Calculations on beta-germanium(IV) nitride with HSEsol yield a calculated largest gap near E$_{F}$ of 3.895 eV and a calculated energy gap between occupied and unoccupied states of 3.895 eV. With RPBE, we obtain for cubic strontium iodide (SrI$_{2}$) (Fm-3m) a calculated largest gap near E$_{F}$ of 3.707 eV and a calculated energy gap between occupied and unoccupied states of 3.707 eV. Calculations on a neutral O vacancy (VO) (next to 2 Ga) in monoclinic GaInO$_{6}$Sc$_{2}$ (Cm) (30-atom cell) with PBE0+D3(BJ)-ATM yield a calculated largest gap near E$_{F}$ of 4.394 eV and a calculated energy gap between occupied and unoccupied states of 4.394 eV. Calculations on a Si-for-P substitution (SiP) in Na3As-type lithium phosphide (1 in 6) with PBE (remark: doubtful) yield a calculated largest gap near E$_{F}$ of 0.330 eV. With PBE, we obtain for InAl5P6 (P1) a calculated largest gap near E$_{F}$ of 1.748 eV and a calculated energy gap between occupied and unoccupied states of 1.748 eV. With HSE06, we obtain for a neutral Sc vacancy (VSc) in rhombohedral Al$_{2}$GaN$_{6}$Sc$_{3}$ (R3) (24-atom cell) a calculated largest gap near E$_{F}$ of 1.203 eV, a calculated energy gap between occupied and unoccupied states of 0.461 eV, a cell spin magnetic moment of 3 μ_B and a largest atomic spin magnetic moment of 0.615 μ_B. Calculations on tetragonal platinum monosulfide (under -1% of biaxial strain in the (001) plane) with HSE06@PBE yield a calculated largest gap near E$_{F}$ of 1.510 eV and a calculated energy gap between occupied and unoccupied states of 1.510 eV. Measurements on unstrained PtS (tetragonal, B17, P42/mmc) find an optical gap of 0.8 eV (polycrystal). Calculations on a W-for-Ta substitution (WTa) in orthorhombic Li$_{2}$NbS$_{6}$Ta (Pmc2$_{1}$) (1 in 4) with r²SCAN yield a calculated largest gap near E$_{F}$ of 0.542 eV and a calculated energy gap between occupied and unoccupied states of 0.000 eV.